Computed values

| formula | system | functional | remark | result |
|---|---|---|---|---|
| amorphous HfO2 with 6.7 OH per nm² | tris(cyclopentadienyl)lanthanum adsorbed on a full inhibitor layer of aniline (bound by aniline + OH* → C6H6N* + H2O; 4.2 per nm²), less one molecule per cell,, 1.19 nm² cell, gas at 10 Pa | transition-state theory on optB88-vdW//r2SCAN+rVV10 | not checked against measurements; one patch of a glass that a learned potential made; with estimated vibrations | log10 of the equilibrium fractional coverage of the molecular (non-dissociated) precursor state at 250 °C, ignoring its reactions -3.2 |
| α-cristobalite SiO2(101) surface with 4.9 Cl atoms per nm² | reaction Cl* + HfCp(NMe2)3 → NMe2* + Hf(C5H5)Cl(NMe2)2 (HfCp(NMe2)3 = (cyclopentadienyl)tris(dimethylamido)hafnium), 1.63 nm² supercell, gas pressure 10 Pa | transition-state theory on optB88-vdW//r2SCAN+rVV10 | r2SCAN+rVV10 missed its lab check on sticking probabilities; a lower path may exist | log10 of the site-normalised net rate (s⁻¹) at 150 °C, parallel reactions not considered -6.1; log10 of the site-normalised net rate (s⁻¹) at 250 °C, parallel reactions not considered -5.7; log10 of the site-normalised net rate (s⁻¹) at 350 °C, parallel reactions not considered -5.4; log10 of the site-normalised net rate (s⁻¹) at 450 °C, parallel reactions not considered -5.1 |
| clean tungsten (110) surface | W(CO)6 adsorbed on a full inhibitor layer of aniline (bound by aniline → C6H6N* + ½ H2; 2.7 per nm²), less one molecule per cell,, 1.48 nm² supercell | r2SCAN+rVV10 | - | shortest oxygen–tungsten distance, from the molecule to the surface 2.24 Å; z(W, precursor) − z(top heavy atom, undisturbed layer) 2.9 Å; net Bader charge on the adsorbed molecule -0.30 e |
| Cu(100)(c(2×2))-Cl with Cl at θ = 0.5 in hollow sites of fourfold coordination | reaction MoO2Cl2 → MoOCl2* + O*, 1.01 nm² supercell, gas pressure 10 Pa | transition-state theory on r2SCAN+rVV10 | this method missed its lab check on sticking probabilities; with estimated vibrations | log₁₀ of the Arrhenius prefactor for the surface reaction starting from the adsorbed state, in s⁻¹, at 250 °C 11.5; lg(k/s⁻¹) for the reaction starting from the adsorbed state, 250 °C -6.7 |
| hydroxylated (0001) surface of hexagonal La2O3 with 10.0 OH groups per nm² | reaction C4H9S* + H* → BuSH at a full inhibitor layer of butanethiol (bound by BuSH + OH* → C4H9S* + H2O; 5.8 per nm²), 1.20 nm² supercell | r2SCAN+rVV10 | this method missed its lab check on layers' densities and losses; the slab has a lower form; the surface has many forms, and lower ones may exist | activation energy 0.80 eV; energy of reaction to the adsorbed products 0.70 eV; overall reaction energy to the desorbed, non-interacting products 1.58 eV; desorption energy of the gaseous by-product 0.88 eV |
| clean ruthenium (0001) surface | reaction SiH(NMe2)3 → Si(NMe2)3* + H* (SiH(NMe2)3 = tris(dimethylamino)silane) at a full inhibitor layer of butanethiol (bound by BuSH → C4H9S* + ½ H2; 5.7 per nm²), less one molecule per cell,, 1.57 nm² supercell | r2SCAN+rVV10 | - | Bader partial charge on the reacting Ru atom in the transition-state structure 0.07 e; Bader partial charge on the reacting Si atom in the transition-state structure 2.99 e; Bader partial charge on the reacting H atom in the transition-state structure -0.63 e |
| clean (100) surface of TiN | bis(ethylcyclopentadienyl)ruthenium adsorbed on a full inhibitor layer of 1,3-diisopropylimidazol-2-ylidene (bound by IiPr → C9H15N2* + ½ H2; 1.7 per nm²), less one molecule per cell,, 1.78 nm² supercell | optB88-vdW//r2SCAN+rVV10 | not checked against measurements; its electronic state is in doubt | ΔE_ads for the molecularly adsorbed state (negative = stable) -1.33 eV |
| Mo(110), with half a layer of O in threefold hollows (2×1) | MoF6 adsorbed, 1.12 nm² cell | r2SCAN+rVV10 | not checked against measurements; includes a rearrangement of the surface | ΔE_ads for the molecularly adsorbed state (negative = stable) -2.33 eV |